First-principles data

TaVGa2 [Amm2], +0.8% biaxial strain in the (001) plane by MS-PBEl => density of states N(E) averaged over approximately EF ± 0.2 eV 0.336 states/eV per atom, mean Fermi speed 3.475 10⁵ m/s, ΔE vs. the undeformed cell 2.442 meV per atom, mean in-plane stress σ∥ (positive = tensile) 2.280 GPa
VTiS2Te2 [P-6m2] by r2SCAN+rVV10+SOC => density of states N(E) averaged over approximately EF ± 0.2 eV 0.577 states/eV per atom, maximum spin magnetic moment on a single atom 1.247 Bohr magnetons, maximum absolute local orbital moment 0.011 Bohr magnetons
Sc6Mg2N [Fm-3m] by LDA (remark: doubtful: the average over energy may be far from the value at the Fermi level itself, and can even change the other way) => density of states N(E) averaged over approximately EF ± 0.2 eV 1.196 states/eV per atom
rock-salt ZrC [Fm-3m], +3% biaxial strain in the (110) plane by MS2 => density of states N(E) averaged over approximately EF ± 0.2 eV 0.143 states/eV per atom, ΔE vs. the undeformed cell 34.99 meV per atom, mean in-plane stress σ∥ (positive = tensile) 13.87 GPa
VCu [Pmma], on the lattice of VPt by HSE06 => density of states N(E) averaged over approximately EF ± 0.2 eV 0.683 states/eV per atom, mean Fermi speed 3.328 10⁵ m/s
ZnPtIrMg [F-43m] by N12-SX => density of states N(E) averaged over approximately EF ± 0.2 eV 0.207 states/eV per atom, mean Fermi speed 12.17 10⁵ m/s
RhTiAs [P-62m] by HSE06 => density of states N(E) averaged over approximately EF ± 0.2 eV 0.362 states/eV per atom
ordered SnS0.5Se0.5Te [P3m1], +1% biaxial strain in the (0001) plane by r2SCAN+rVV10 => density of states N(E) averaged over approximately EF ± 0.2 eV 0.189 states/eV per atom, ΔE vs. the undeformed cell 1.691 meV per atom, mean in-plane stress σ∥ (positive = tensile) 1.012 GPa